Simulation summary

With DFT (LDA), we obtain for TaNbN₂ (C2) a density of states N(E) averaged over approximately EF ± 0.4 eV of 0.133 states/eV per atom.

Calculations on the neutral oxygen vacancy in a sheet of hafnium oxide (36 atoms/cell) with hybrid DFT (HSE06) (remark: doubtful) yield a CBM depth below vacuum of 2.9 eV.